Formula  System  Method  Remark  Transition-state energy relative to that on the clean surface, both referenced to the gas phase [eV]
the reaction (CH3)2NNH2* → N(CH3)2* + NH2* on Ir(111) precovered with 1.9 (MeCp) per nm²  1.61 nm² cell  optB88-vdW//rev-vdW-DF2  the same calculation in rev-vdW-DF2 missed its lab check on clean surfaces' barriers; the clean surface's cell may differ in width  0.52